First-principles data

| Compound | System | Functional | Remark | C_Q(⁷¹Ga) [MHz] |
|---|---|---|---|---|
| low-density a-InGaZnO₄ model with ρ = 5.24 g·cm⁻³ | Ga atom (bonded to 4 O; 3.73 Å from the defect) at an O vacancy (charge 0; the missing O was bonded to 2 Ga and 2 Zn; nearest metals Ga at 1.5 Å, Ga at 1.6 Å, Zn at 2.5 Å, Zn at 3.3 Å and Zn at 3.6 Å) | HSE06 on r2SCAN geometries | such values missed their lab check; a learned potential made the glass | -11.9 |